Task: estimate the vdW-DF3-opt1 result for Ir6Rh6TiAl3 in Fmm2 (remark: doubtful: it includes the strain energy of another functional's geometry).
Answer: energy of mixing ΔE_mix (reference states: Ir3Rh3Al2 and Ir3Rh3Ti2, both in space group Pmmm) -9.431 meV per atom